{"formula": "RbInO2", "sg": "R-3m", "xc": "DFT (r2SCAN)", "m_e* [m₀]": 0.30}
{"formula": "Pb2CdS3", "sg": "P-3m1", "xc": "DFT (r2SCAN)", "m_e* [m₀]": 0.28}
{"formula": "ordered Mg0.8Hg0.2O", "sg": "C2/m", "xc": "AM05", "m_e* [m₀]": 0.29}
{"formula": "Ra3SrTe4", "sg": "Cmmm", "xc": "DFT-LDA", "remark": "doubtful", "m_e* [m₀]": 0.36}
{"formula": "K2ScInO4", "sg": "P2/m", "xc": "DFT (r2SCAN)", "m_e* [m₀]": 0.39}
{"formula": "ordered Rb0.5Na0.5CdP", "sg": "P4mm", "xc": "MS1", "m_e* [m₀]": 0.12}
{"formula": "HfPbGe2O8", "sg": "P2/m", "xc": "DFT (PBEsol)", "m_e* [m₀]": 0.20}
{"formula": "CsMg4PAs2", "sg": "P4/mmm", "xc": "optPBE-vdW", "remark": "doubtful", "m_e* [m₀]": 0.37}
{"formula": "MnPtBr6", "sg": "R-3", "xc": "hybrid DFT (HSE06)", "remark": "not the ground state", "m_e* [m₀]": 0.84}
{"formula": "MgCdZn2S4", "sg": "I-42m", "xc": "BLYP", "m_e* [m₀]": 0.18}
{"formula": "AuPS2", "sg": "Pm", "xc": "r²SCAN+D3(BJ)", "m_e* [m₀]": 0.35}
{"formula": "LaSc3O6", "sg": "R3", "xc": "vdW-DF-C09", "remark": "doubtful", "m_e* [m₀]": 3.25}